Task: estimate the HSE06 on r²SCAN geometries result for an O atom (bonded to 1 In and 3 Zn; 2.73 Å from the defect) at interstitial H (charge -1; as H on metal; nearest metals Zn at 1.6 Å, In at 2.1 Å, Zn at 2.6 Å, Zn at 3.2 Å and Zn at 3.2 Å) in amorphous ternary oxide containing indium and zinc in a mole ratio of 1 to 5 (remark: such values missed their lab check; a learned potential made the glass; usually not the lowest form at this charge).
Answer: quadrupole coupling C_Q of ¹⁷O 1.96 MHz

Q: What does HSE06 on r²SCAN geometries give for an O atom (bonded to 2 Ga and 1 Zn; 2.94 Å from the defect) at an O vacancy (charge +2; the missing O was bonded to 2 In and 1 Ga; nearest metals In at 2.3 Å, In at 2.5 Å, Ga at 3.0 Å, In at 3.2 Å and Ga at 3.4 Å) in amorphous InGaZnO4 (remark: such values missed their lab check; a learned potential made the glass)?
A: The quadrupole coupling C_Q of ¹⁷O is 4.58 MHz.

Q: What does r2SCAN give for an O atom (bonded to 3 In and 1 Ga; 2.82 Å from the defect) at an O vacancy holding one H (charge -1; as H on metal; the missing O was bonded to 1 In and 2 Ga; nearest metals Ga at 1.9 Å, Ga at 2.1 Å, In at 2.2 Å, In at 3.5 Å and Ga at 3.7 Å) in amorphous ternary oxide containing indium and gallium in a mole ratio of 1 to 1 (remark: such values missed their lab check; a learned potential made the glass; metals trap two of the electrons, and in HSE06 such forms are almost never as stable as charge +1)?
A: The quadrupole coupling C_Q of ¹⁷O is 2.82 MHz and the field-gradient asymmetry η is 0.80.

Task: estimate the HSE06 on r²SCAN geometries result for an O atom (neighbours Ga at 1.84 Å (which has 3 O), Ga at 1.85 Å (4 O), In at 2.32 Å (5 O); 2.38 Å from the defect) at an O vacancy holding one H (charge -1; as H on metal; the missing O was bonded to 1 In, 1 Ga and 2 Zn; nearest metals In at 1.8 Å, Zn at 2.0 Å, Zn at 2.3 Å, Ga at 2.7 Å and Ga at 3.5 Å) in amorphous In-Ga-Zn oxide (In:Ga:Zn = 2:1:1) (remark: such values missed their lab check; a learned potential made the glass; it may ionize in a larger cell; metals trap two of the electrons, and in HSE06 such forms are almost never as stable as charge +1).
Answer: quadrupole coupling C_Q of ¹⁷O 4.42 MHz and field-gradient asymmetry η 0.48